Crystal	Space group	Case	Theory	Result	experiment
ZnCrO3	R-3	-	DFT-r2SCAN	DOS within ~0.2 eV of EF 0.568 states/eV per atom; spin polarization P close to the Fermi level 100 %; largest single-site spin moment (m_max) 1.939 μ_B	-
FeSi-type manganese monosilicide	-	+2.25% (001) biaxial strain	DFT (LDA)	DOS within ~0.2 eV of EF 0.783 states/eV per atom; spin polarization P close to the Fermi level 7.27 %; largest single-site spin moment (m_max) 1.943 μ_B	unstrained MnSi (B20, P213): ordered moment = 0.4 μB (for Mn, approximate, low-temperature helical phase)
tetragonal ordered SrMgSi0.5Ge0.5	P4mm, #99	-	DFT-PBEsol	DOS within ~0.2 eV of EF 0.106 states/eV per atom	-
tetragonal ZrNbSi2As2	P4mm, #99	-	DFT-PBEsol	DOS within ~0.2 eV of EF 0.271 states/eV per atom; G_Hill 98.78 GPa; aggregate Young's modulus Y (VRH) 242.3 GPa; c11 260.2 GPa; c12 88.27 GPa; c13 84.64 GPa	-